First-principles data

1. amorphous Ga-Zn oxide (Ga:Zn = 5:1), Ga atom (neighbours O at 1.84, 1.84, 1.87 and 1.87 Å; nearest metal Ga at 2.92 Å; 2.0 Å from the defect) at an O vacancy (charge +2; the missing O was bonded to 3 Ga; nearest metals Ga at 1.8 Å, Ga at 2.0 Å, Ga at 2.4 Å, Ga at 3.2 Å and Ga at 3.2 Å): HSE06 ΔSCF on r2SCAN geometries (remark: not checked against measurements; a learned potential made the glass; without the cell's charged background, about 0.2 eV higher per unit of positive charge) core-level Ga 2p binding-energy shift (relative to its element's mean in the defect-free film) 0.48 eV
2. indium gallium oxide (amorphous, 1 In per 2 Ga), Ga atom (with a share of the trapped electrons; neighbours O at 1.85, 1.86 and 2.00 Å; nearest metal In at 2.79 Å; 1.47 Å from the defect) at an O vacancy (charge 0; the missing O was bonded to 2 In and 1 Ga; nearest metals Ga at 1.5 Å, In at 1.8 Å, In at 2.3 Å, Ga at 3.4 Å and Ga at 3.4 Å): HSE06 ΔSCF on r2SCAN geometries (remark: not checked against measurements; a learned potential made the glass) core-level Ga 2p binding-energy shift (relative to its element's mean in the defect-free film) -0.44 eV
3. In-Ga-Zn oxide (amorphous, 2:1:2 metal atomic ratio), Ga atom (neighbours O at 1.84, 1.85 and 1.86 Å; H at 1.62 Å; nearest metal Zn at 2.95 Å; 1.62 Å from the defect) at an O vacancy holding one H (charge +1; as H on metal; the missing O was bonded to 1 In, 1 Ga and 1 Zn; nearest metals Ga at 1.9 Å, Zn at 2.2 Å, Zn at 2.7 Å, In at 3.0 Å and Ga at 3.7 Å): HSE06 ΔSCF on r2SCAN geometries (remark: not checked against measurements; a learned potential made the glass; without the cell's charged background, about 0.2 eV higher per unit of positive charge) core-level Ga 2p binding-energy shift (relative to its element's mean in the defect-free film) 0.44 eV
4. non-crystalline Ga2O3, Ga atom (with a share of the trapped electrons; neighbours O at 1.94, 1.97, 2.01 and 2.04 Å; nearest metal Ga at 2.52 Å; 1.43 Å from the defect) at an O vacancy (charge 0; the missing O was bonded to 3 Ga; nearest metals Ga at 1.4 Å, Ga at 1.7 Å, Ga at 2.3 Å, Ga at 3.3 Å and Ga at 3.4 Å): r2SCAN ΔSCF (remark: not checked against measurements; a learned potential made the glass; includes a lasting rearrangement of the glass) core-level Ga 2p binding-energy shift (relative to its element's mean in the defect-free film) -0.81 eV
5. indium gallium oxide (amorphous, 1 In per 5 Ga), Ga atom (with a share of the trapped electrons; neighbours O at 1.86, 1.88 and 1.91 Å; nearest metal Ga at 2.38 Å; 1.92 Å from the defect) at an O vacancy holding one H (charge -1; as H on metal; the missing O was bonded to 3 Ga; nearest metals Ga at 1.4 Å, Ga at 1.9 Å, Ga at 2.0 Å, Ga at 3.2 Å and Ga at 3.5 Å): HSE06 ΔSCF on r2SCAN geometries (remark: not checked against measurements; a learned potential made the glass; metals trap two of the electrons, and in HSE06 such forms are almost never as stable as charge +1; without the cell's charged background, about 0.2 eV higher per unit of positive charge) core-level Ga 2p binding-energy shift (relative to its element's mean in the defect-free film) -0.90 eV
6. gallium zinc oxide (amorphous, 1 Ga per 5 Zn), Ga atom (neighbours O at 1.78, 1.80 and 1.81 Å; nearest metal Zn at 2.87 Å; 1.88 Å from the defect) at an O vacancy (charge +2; the missing O was bonded to 2 Ga and 1 Zn; nearest metals Ga at 1.9 Å, Zn at 2.2 Å, Zn at 3.3 Å, Zn at 3.5 Å and Zn at 3.5 Å): HSE06 ΔSCF on r2SCAN geometries (remark: not checked against measurements; a learned potential made the glass; includes a lasting rearrangement of the glass; without the cell's charged background, about 0.2 eV higher per unit of positive charge) core-level Ga 2p binding-energy shift (relative to its element's mean in the defect-free film) 0.84 eV
7. Al2O3 film on the GaN(0001) substrate, Ga atom (bonded to 1 O at 1.85 Å and 2 N at 1.90 to 1.91 Å; 2.3 Å from the defect's centre; 0.6 Å into the GaN from the interface at the Ga face (0001) of GaN) at an N vacancy with added F (charge +2; 1.3 Å into the GaN from the interface at the Ga face (0001) of GaN) in a stack: PBEsol ΔSCF on HSE06 geometries (remark: atoms' shifts narrowly missed their lab check; one small model of the interface; the glass has partly ordered) core-level Ga 2p binding-energy shift (relative to the same atom without the defect) 1.43 eV, initial-state part of the Ga 2p shift (relative to the same atom without the defect) 1.38 eV, final-state (screening) part of the Ga 2p shift (relative to the same atom without the defect) 0.05 eV
8. In-Ga-Zn oxide (amorphous, 1:4:1 metal atomic ratio), Ga atom (neighbours O at 1.85, 1.89 and 1.93 Å; H at 1.55 Å; nearest metal Zn at 3.10 Å; 1.55 Å from the defect) at an O vacancy holding two H (charge 0; as two H on metals; the missing O was bonded to 2 Ga and 1 Zn; nearest metals Ga at 1.8 Å, Ga at 2.4 Å, Zn at 2.6 Å, Ga at 3.0 Å and Ga at 3.6 Å): HSE06 ΔSCF on r2SCAN geometries (remark: not checked against measurements; a learned potential made the glass; includes a lasting rearrangement of the glass) core-level Ga 2p binding-energy shift (relative to its element's mean in the defect-free film) -0.02 eV